First-principles data

hafnium diselenide (HfSe$_{2}$), sheet
functional: LDA
CBM depth below vacuum: 5.2 eV